We ran r2SCAN+rVV10, at 0 K, by one route on PbBi2Se4 (R-3m) and found that its spontaneous electric polarisation (Ps) is 0.0 μC cm⁻². We ran HSE06 on NaYCu2O4 (P4/mmm) and found that its atomic volume is 11.7 A^3/atom. When CrSe (Cccm) is calculated with r2SCAN+rVV10, the largest principal effective mass of holes is 2.60 m0, the separation ΔE between the top valence band and the next lower band at the hole band edge is 0.31 eV, the closest approach in energy of the next band to the lowest conduction band in the vicinity of the CBM is 0.47 eV and the minimum splitting between the top two valence bands near the VBM is 0.10 eV. When NaLi2(BF4)3 (Cmcm) is calculated with r2SCAN (remark: without LO-TO splitting), the ω_max(Γ) is 1169 cm⁻¹. We ran r2SCAN on Sn2(BF4)F3 (P3m1) and found that its computed Eg (direct) is 4.92 eV. When LiSbSe2 (C2/c) is calculated with HSE06, the computed electronic band gap is 0.33 eV. When SrIr2B2 (Fddd) is calculated with r2SCAN, the heat of formation is -0.73 eV per atom. When CaTiN2 (Pmmn) is calculated with an optimally tuned hybrid, the computed electronic band gap is 1.86 eV. When ScTa2AlC2 (P63/mmc) (wavelength: 633, thickness: 10) is calculated with PBEsol, the colour coordinate b* is 7, the C* (CIE L*C*h) is 7, the solar absorptance of a flat surface is 49 %, the daylight transmittance at a film thickness of 10 nm is 25 %, the hyperbolic window width ΔE is 0.00 eV and the polarization-dependent reflectance difference (633 nm) is 0 points. We ran r2SCAN on ThPaW2B4 (Pmn21) and found that its heat of formation is -0.35 eV per atom. We ran r2SCAN+rVV10 on ScOF (Pmmn) and found that its mass per unit volume is 3.86 g/cm^3, its ΔE vs. competing phases is 63 meV atom⁻¹ and its cohesive energy per atom is 6.72 eV per atom. When BiCl2 (Ccce) is calculated with r2SCAN+D4, the net spin moment is 0.00 μB per atom. We ran G₀W₀@HSE06 (with r2SCAN's spin-orbit coupling added) on Au2(SO4)3 (Cc) (start: HSE06) and found that its minimum direct G0W0 band gap with spin-orbit coupling (HSE06 starting point) is 4.34 eV and its G0W0+SOC offset of the lowest direct gap above the band gap (HSE06 starting point) is 0.01 eV. When TiTeSe (P-3m1) is calculated with r2SCAN, the hyperbolic window width ΔE is 0.00 eV, the C* (CIE L*C*h) is 7, the lightness L* is 66, the CIELAB red–green component is 6, the colour coordinate b* is 4 and the minimum plasma energy over polarizations is 0.64 eV. When Ca3AsCl3 (Pm-3m) is calculated with r2SCAN with independent particles and HSE06's gap, at 589 nm, the optical birefringence at λ = 589 nm (provided ħω is below the direct bandgap) is 0.000 and the index of refraction at λ = 589 nm (if hν is below the direct bandgap) is 2.16. When ordered Ta0.5Nb0.5O2 (Cmmm) is calculated with r2SCAN+rVV10, the computed electronic band gap is 0.00 eV. We ran r2SCAN on ordered Ba0.5Sr0.5TeO3 (P1) and found that its heat of formation is -2.05 eV per atom. When GeAsH (R3m) is calculated with PBEsol, the heat of formation is 0.10 eV per atom. When Be2GeO4 (P-1) (temperature: 300, bands: hse06, carriers: electrons, doping: 19) is calculated with r2SCAN's bands fitted to HSE06's (with spin-orbit coupling), the SOC-included HSE06 gap of the input bands is 5.50 eV. When Ti3CdB4 (R-3m) is calculated with r2SCAN, the heat of formation is -0.84 eV per atom. When GeBrCl (Pmm2) is calculated with optB86b-vdW, the mass per unit volume is 3.78 g/cm^3 and the ΔE vs. competing phases is 135 meV atom⁻¹. We ran r2SCAN+rVV10 on TiOF2 (Cmcm) and found that its atomic volume is 11.5 A^3/atom. When RbGeCl2F (Cm) is calculated with r2SCAN+rVV10, the net spin moment is 0.00 μB per atom. When Ra2BaI3F3 (Cmme) is calculated with r2SCAN, the net spin moment is 0.00 μB per atom. We ran r2SCAN on Zr3FeAl3Ge2 (P-62m) and found that its computed electronic band gap is 0.00 eV. We ran r2SCAN on Na2Tl2OBr2 (I4/mmm) and found that its high-frequency dielectric constant is 4.16. When BiBr3 (P21/c) is calculated with r2SCAN+D4, averaged at 300 K, the ⟨mh*⟩ is 3.54 m0. When TlCl (Cmcm) is calculated with r2SCAN+rVV10, the largest principal effective mass of holes is 0.81 m0, the separation ΔE between the top valence band and the next lower band at the hole band edge is 0.41 eV, the closest approach in energy of the next band to the lowest conduction band in the vicinity of the CBM is 0.58 eV, the minimum splitting between the top two valence bands near the VBM is 0.11 eV, the max(⟨me*⟩, ⟨mh*⟩) is 0.55 m0 and the ⟨m*⟩(heavier carrier)/⟨m*⟩(lighter carrier) is 1.59. In the lab, TlCl (CsCl structure, Pm-3m) shows a hole mass of 0.58 m_e (along parallel, polaron mass, X point). We ran DD-r2SCANH on Na2MgSiO4 (Pc) and found that its computed electronic band gap is 8.18 eV. We ran r2SCAN on Mo2AlSi3 (P4mm) and found that its heat of formation is -0.41 eV per atom. When TiNbCu2Ga4 (I4/mmm) is calculated with phonons alone in PBEsol, at 300 K, the electron mean free path at room temperature is 12.7 nm. When Zr3Pt (Pm-3n) is calculated with r2SCAN+rVV10, the hyperbolic window width ΔE is 0.00 eV, the C* (CIE L*C*h) is 6, the lightness L* is 86, the CIELAB red–green component is -4, the colour coordinate b* is 4 and the minimum plasma energy over polarizations is 3.91 eV.